First-principles data

HSE06@PBE gives the (001) surface of rock-salt magnesium sulphide in Fm3̄m (15.5 Å film) a calculated direct band gap of 4.200 eV.